Compound	Space group	Case	lab value	Theory	Remark	Mean electron effective mass [m_e]
CdS (cadmium sulfide)	P6₃mc	+1% biaxial strain in the (10-10) plane	unstrained CdS (phase not stated): electron mass 0.2 m_e (isotropic)	revPBE	-	0.13
GaBP₂	P3m1	+1.6% biaxial strain in the (0001) plane, other dimensions held	-	DFT-PBEsol	-	0.33
TiPbO₄	Cmmm	-1.2% biaxial strain in the (001) plane	-	DFT (LDA)	-	0.30
TiAl₂SrO₆	P4/mmm	on the lattice of SrAl2HfO6	-	revTPSS	-	0.88
AlYBN₃	P3m1	-	-	DFT (LDA)	-	0.32
SnCdGe₂O₇	C2	+2% uniaxial strain along [100], other dimensions held	-	DFT-r2SCAN	-	0.26
Ga2SeS	P3m1	-1.5% biaxial strain in the (0001) plane	-	r2SCAN+rVV10	-	0.54
Ga₆Te₂Se₃S	Cm	-	-	PBE+D3	-	0.16
BiZrBaNaO₆	P4/nmm	-1% uniaxial strain along [110]	-	DFT-PBE	-	0.38
otavite (cadmium carbonate)	R-3c	-	-	DFT-r2SCAN	-	0.57
CdPO₃	R3	+2.4% uniaxial strain along [0001]	-	DFT (LDA)	doubtful	0.96
Zn2SeTe	P2	-	-	DFT-r2SCAN	-	0.10
SnGe₂N₄	Imma	+1.5% biaxial strain in the (001) plane, other dimensions held	-	DFT (LDA)	doubtful: the gap is so narrow that the bands may be inverted	0.10
Ga₃InSe₃S	P3m1	+2% biaxial strain in the (0001) plane, other dimensions held	-	rev-vdW-DF2	doubtful: the gap is so narrow that the bands may be inverted	0.09
ordered Sn₂.₂₅Si₀.₇₅O₄	C222	+1.5% biaxial strain in the (001) plane	-	DFT-PBEsol	doubtful	0.49
Ge₂Ga₂O₅	P-3m1	-	-	rev-vdW-DF2	-	0.97